{"compound": "ferroelectric orthorhombic hafnium dioxide", "system": "complex of a Ta substitutional on Hf and an Y substitutional on Hf, charge +1, spin 1/2, about C1 symmetry, nucleus: Hf with 7 O at 2.05 to 2.21 Å, 2.15 Å from the atom with the most spin", "method": "r²SCAN on HSE06 geometries", "remark": "the electron may be partly the host's own; the isotropic part lacks core polarization", "¹⁷⁷Hf isotropic hyperfine parameter a_iso [MHz]": -19.2, "axial part (A∥ − A_iso)/2 of the ¹⁷⁷Hf hyperfine tensor [MHz]": 0.58}
{"compound": "HfZrO4", "space_group": "Pc", "system": "Sr on Hf's site next to a vacancy of O, polar orthorhombic phase, Hf and Zr in alternate (001) planes, charge -1, spin 1/2, on the O site with 2 Hf and 1 Zr at a mean 2.11 Å, about C1 symmetry, nucleus: Hf with 6 O at 2.03 to 2.22 Å, 3.59 Å from the atom with the most spin", "method": "DD-PBE0 on HSE06 geometries", "remark": "the isotropic part lacks core polarization", "¹⁷⁷Hf isotropic hyperfine parameter a_iso [MHz]": 69.4, "axial part (A∥ − A_iso)/2 of the ¹⁷⁷Hf hyperfine tensor [MHz]": 9.21}